Computed values

formula  space group  functional  remark  formation energy [eV/atom]  measured
ScGaO3  Pmn2_1  GGA-PBEsol  -  -2.5  -
Ti2Co3Al  P4/mmm  r²SCAN  doubtful: it includes the strain energy of another functional's geometry  -0.5  -
ZnSnCl6  P-3  GGA-PBEsol  -  -1.0  -
Pb4SnSe3Te2  R-3m  r²SCAN  -  -0.5  -
Sn3SSeTe  Imm2  GGA-PBEsol  -  -0.4  -
Hf3Ti3CoSb2  P-62m  DFT-LDA  -  -0.5  -
MnFe2Co4Pt2  P3m1  r²SCAN  doubtful: it includes the strain energy of another functional's geometry  0.0  -
W3S2  I4/mmm  r²SCAN+rVV10  -  -0.1  -
NbWIrCu  Pmm2  PET-OMat-S (machine-learned potential)  -  -0.1  -
GaB2N2P  P3m1  GGA-PBEsol  -  -0.4  -
LaP  Pm-3m  MACE-MPA-0 (machine-learned potential)  -  -1.2  LaP (NaCl type, Fm-3m): formation enthalpy -72.2 kcal/mol
CoAu5  Cmmm  DFT-LDA  not the ground state; doubtful: it includes the strain energy of another functional's geometry  0.2  -
HfZrTiO6  I4mm  r²SCAN+rVV10  doubtful: it includes the strain energy of another functional's geometry  -3.6  -
C18H4Cl4N4S4  P-1  GAM  doubtful: it includes the strain energy of another functional's geometry  0.0  -
YAlTa2O8  I-4  HSE  -  -3.1  -
Mg3Cd2Zn3O8  Cm  r²SCAN  -  -2.0  -
NaRuFeP2  I-4m2  RPA@r²SCAN  -  -0.5  -
HfNbZr2Ti4As4  Amm2  GGA-PBEsol  -  -1.0  -
Rb2PbTe2  Ibam  HSE  -  -0.9  -
C2H2Cl4  P2_1/c  PET-OMat-S (machine-learned potential)  doubtful: it includes the strain energy of another functional's geometry  -0.4  -
CsIn2P  I4_1/amd  GGA-PBEsol  -  0.3  -
Ca2HfSc3Ir4  C222  vdW-DF-cx  doubtful: it includes the strain energy of another functional's geometry  -0.7  -
Al2GeSe  I-42d  GGA-PBEsol  -  -0.3  -
Ba2PtIrSb2  P-6m2  r²SCAN  -  -0.9  -